First-principles data

At the r²SCAN level, CsCNS (space group Pnma) (-1% biaxial strain in the (001) plane) (remark: doubtful) shows a hole mass (harmonic mean over directions) of 3.912 m_e.
At the r²SCAN level, AlScLa2O6 (space group P4/mmm) (at 4 GPa) shows a hole mass (harmonic mean over directions) of 0.758 m_e.
At the GGA-PBE level, PbCd2SSe2 (space group Imm2) (remark: doubtful) shows a hole mass (harmonic mean over directions) of 1.291 m_e.
According to GGA-PBE, AuInS3 (space group C2/c) (+2.4% biaxial strain in the (100) plane, other dimensions held) has a hole mass (harmonic mean over directions) of 1.350 m_e, an energy relative to the unstrained cell of 5.495 meV/atom and a mean in-plane stress, positive in tension of 1.486 GPa.
At the AM05 level, KLiSnN2 (space group P-4m2) (+1% biaxial strain in the (100) plane) (remark: doubtful) shows a hole mass (harmonic mean over directions) of 1.882 m_e.
At the GGA-PBEsol level, monoclinic GaAlO3 (space group C2/m) shows a hole mass (harmonic mean over directions) of 4.088 m_e.
According to vdW-DF-cx, Ti2CaSr2O7 (space group I4mm) has a hole mass (harmonic mean over directions) of 1.329 m_e.
At the LDA level, AlIn5P6 (space group P-4m2) (at 6 GPa) shows a hole mass (harmonic mean over directions) of 0.181 m_e.
At the LDA level, Cd3Zn2S3Se2 (space group R3m) shows a hole mass (harmonic mean over directions) of 0.244 m_e.
According to GGA-PBE, Sr2HfTiO6 (space group P4/mmm) (remark: doubtful) has a hole mass (harmonic mean over directions) of 1.283 m_e.
According to GGA-PBEsol, GaInY2O6 (space group R3) (at 16 GPa) (remark: doubtful) has a hole mass (harmonic mean over directions) of 2.254 m_e.
According to vdW-DF, HgCaMg2O4 (space group R3m) (at 20 GPa) (remark: doubtful) has a hole mass (harmonic mean over directions) of 1.402 m_e.